Simulation summary

compound & symmetry & case & functional & remark & result \\
\hline
BaSrGa4O8 & Imm2 & Sn substituting for Ga, 1 in 8 & r²SCAN+rVV10 & - & net magnetic moment of the simulation cell (spin only) 1 Bohr magnetons; maximum spin magnetic moment on a single atom 0.159 Bohr magnetons \\
kesterite Cu2ZnSnS4 & - & Pd_Zn, site fraction 1/4 & r2SCAN meta-GGA & doubtful: the moment doesn't fit the electron count, so bands are partly filled on this k-mesh & net magnetic moment of the simulation cell (spin only) 0.593 Bohr magnetons; maximum spin magnetic moment on a single atom 0.185 Bohr magnetons \\
wurtzite MgTe & - & Ir_Mg, doped with 6.25% iridium & LAK & - & net magnetic moment of the simulation cell (spin only) 3 Bohr magnetons; maximum spin magnetic moment on a single atom 1.751 Bohr magnetons \\
GaN & - & Ni_Ga, site fraction 1/18 & r²SCAN+rVV10 & - & net magnetic moment of the simulation cell (spin only) 3 Bohr magnetons; maximum spin magnetic moment on a single atom 1.764 Bohr magnetons \\
InAlS3 & C2/m & neutral Al interstitial, 30-atom cell & r²SCAN+D3(BJ) & - & net magnetic moment of the simulation cell (spin only) 1 Bohr magnetons; maximum spin magnetic moment on a single atom 0.114 Bohr magnetons \\
FeCo5 & P-62m & Zn_Co (next to 10 Co and 2 Fe), site fraction 1/30 & GGA-PBEsol & doubtful & net magnetic moment of the simulation cell (spin only) 59.36 Bohr magnetons \\
In4NAs3 & P-4m2 & neutral v_In (next to 4 As), simulation box of 32 atoms & r2SCAN meta-GGA & doubtful & net magnetic moment of the simulation cell (spin only) 0.110 Bohr magnetons; maximum spin magnetic moment on a single atom 0.013 Bohr magnetons \\
NiBiAsO5 & P-1 & Ag_Ni, site fraction 1/4 & r²SCAN+rVV10 & - & net magnetic moment of the simulation cell (spin only) 7 Bohr magnetons; maximum spin magnetic moment on a single atom 1.702 Bohr magnetons \\
NbOsSb & F-43m & neutral Os_Sb, simulation box of 24 atoms & LAK & - & net magnetic moment of the simulation cell (spin only) 1.084 Bohr magnetons; maximum spin magnetic moment on a single atom 0.721 Bohr magnetons \\
W2Fe3Al2 & R3m & Mn_Fe (site 1 of 3), site fraction 1/12 & r2SCAN meta-GGA & doubtful & net magnetic moment of the simulation cell (spin only) 1 Bohr magnetons; maximum spin magnetic moment on a single atom 1.665 Bohr magnetons \\
CoAsO4 & Imma & Sn_As, site fraction 1/4 & WC & - & net magnetic moment of the simulation cell (spin only) 1 Bohr magnetons; maximum spin magnetic moment on a single atom 0.201 Bohr magnetons \\
Y4FeZn3 & P4/mmm & neutral Zn_Y (8-fold site), simulation box of 32 atoms & DFT-LDA & doubtful & net magnetic moment of the simulation cell (spin only) 5.309 Bohr magnetons \\